A 2D slab of Mo<sub>2</sub>S<sub>6</sub>W was studied in r2SCAN+D3(BJ), where its ionization energy equals 6.08 eV.